First-principles data

r2SCAN with HSE06 band edges gives N on the O site (N(O)) in SrIn₂O₄ (Pnma, No. 62) (site 4c at 0.29 0.25 0.83) (remark: further charges may be stable) a full width at half maximum of the emission band at 300 K for hole capture at charge -1 of 0.49 eV. r2SCAN with HSE06 band edges gives a Cd vacancy defect (Vac(Cd)) in Li₂CdSiS₄ (Pmn2₁, No. 31) (remark: further charges may be stable) a spectral width of the emission at T = 300 K (e⁻ capture, initial q = -1) of 0.44 eV. r2SCAN with HSE06 band edges gives Ta on the Ti site (Ta(Ti)) in rutile TiO₂ (remark: further charges may be stable) a full width at half maximum of the emission band at 300 K for hole capture at charge 0 of 0.56 eV. r2SCAN with HSE06 band edges gives a Sr-on-Bi antisite (Sr(Bi)) in SrBiO₂Br (Cmcm, No. 63) (remark: further charges may be stable) a spectral width of the emission at T = 300 K (e⁻ capture, initial q = 0) of 0.68 eV. r2SCAN+rVV10 with HSE06 band edges predicts that a Se vacancy defect (Vac(Se)) in Ba₄SeS₃ (Cmmm, No. 65) (remark: further charges may be stable) has a full width at half maximum of the emission band at 300 K for hole capture at charge +1 of 0.44 eV. r2SCAN+rVV10 with HSE06 band edges gives P on the S site (P(S)) in HfS₃ (Cmcm, No. 63) (site 8g at 0.2 0.91 0.25) (remark: further charges may be stable) a full width at half maximum of the emission band at 300 K for hole capture at charge -1 of 0.29 eV. r2SCAN with HSE06 band edges gives F on S's site in KPt2S3 (R-3m) a spectral width of the emission at T = 300 K (e⁻ capture, initial q = +1) of 0.38 eV. r2SCAN with HSE06 band edges gives Li on the Sr site (Li(Sr)) in SrCaO₂ (I4₁/amd, No. 141) (remark: further charges may be stable) a spectral width of the emission at T = 300 K (e⁻ capture, initial q = 0) of 0.59 eV. r2SCAN with HSE06 band edges gives Mn on the Mg site (Mn(Mg)) in MgMoO₄·H₂O (P1̄, No. 2) a spectral width of the emission at T = 300 K (e⁻ capture, initial q = +1) of 0.75 eV. r2SCAN+rVV10 with HSE06 band edges predicts that Br on the S site (Br(S)) in CsCuS₄ (P2₁2₁2₁, No. 19) (site 4a at 0.18 0.9 0.1) has a spectral width of the emission at T = 300 K (e⁻ capture, initial q = 0) of 0.27 eV. r2SCAN+rVV10 with HSE06 band edges gives a Ga vacancy defect (Vac(Ga)) in Sc₃GaTe₆ (Cmc2₁, No. 36) a full width at half maximum of the emission band at 300 K for hole capture at charge -2 of 0.28 eV. r2SCAN with HSE06 band edges predicts that Al on the Si site (Al(Si)) in orthorhombic FeSi₂ (site 16g at 0.13 0.04 0.73) has a spectral width of the emission at T = 300 K (e⁻ capture, initial q = 0) of 0.27 eV. r2SCAN with HSE06 band edges gives interstitial Si (Siᵢ) in chalcopyrite ZnSiAs₂ a full width at half maximum of the emission band at 300 K for hole capture at charge +1 of 0.25 eV. r2SCAN with HSE06 band edges predicts that an O vacancy defect (Vac(O)) in cubic perovskite SrSiO₃ (remark: further charges may be stable) has a full width at half maximum of the emission band at 300 K for hole capture at charge +1 of 0.82 eV. r2SCAN with HSE06 band edges predicts that O on N's site in Sr2CrN3 (P-1) (site 2i at 0.4 0.84 0.91) has a full width at half maximum of the emission band at 300 K for hole capture at charge 0 of 0.45 eV. r2SCAN+rVV10 with HSE06 band edges predicts that a Te-on-Cd antisite (Te(Cd)) in Cd₃BeTe₄ (I4̄2m, No. 121) (site 2a at 0 0 0) has a full width at half maximum of the emission band at 300 K for hole capture at charge -1 of 0.46 eV. r2SCAN with HSE06 band edges gives Ba vacancy in double perovskite Ba2YSbO6 (Fm-3m) (remark: further charges may be stable) a spectral width of the emission at T = 300 K (e⁻ capture, initial q = -1) of 0.61 eV. r2SCAN with HSE06 band edges gives O vacancy in CaSnO3 (Pnma) (site 8d at 0.2 0.55 0.7) a full width at half maximum of the emission band at 300 K for hole capture at charge +1 of 0.62 eV. r2SCAN with HSE06 band edges gives a Ca vacancy defect (Vac(Ca)) in BaCaO₂ (Pnma, No. 62) (remark: further charges may be stable) a spectral width of the emission at T = 300 K (e⁻ capture, initial q = -1) of 0.58 eV. r2SCAN with HSE06 band edges predicts that F on O's site in SrY2O4 (Fd-3m) (remark: further charges may be stable) has a full width at half maximum of the emission band at 300 K for hole capture at charge -1 of 0.53 eV. r2SCAN with HSE06 band edges gives interstitial Mg (Mgᵢ) in MgSO₄ (Pnma, No. 62) (remark: further charges may be stable) a full width at half maximum of the emission band at 300 K for hole capture at charge 0 of 0.89 eV. r2SCAN with HSE06 band edges gives Al on the Si site (Al(Si)) in Mg₂SiO₄ (Fd3̄m, No. 227) (remark: further charges may be stable) a spectral width of the emission at T = 300 K (e⁻ capture, initial q = 0) of 0.78 eV. r2SCAN+rVV10 with HSE06 band edges predicts that Zn on Se's site in MgZnSe2 (Pna21) (site 4a at 0.07 0.62 0.37) (remark: further charges may be stable) has a spectral width of the emission at T = 300 K (e⁻ capture, initial q = +2) of 0.49 eV. r2SCAN+rVV10 with HSE06 band edges gives F on the S site (F(S)) in low-temperature GeS₂ (Fdd2, No. 43) (site 16b at 0.09 0.27 0.41) a full width at half maximum of the emission band at 300 K for hole capture at charge 0 of 0.54 eV.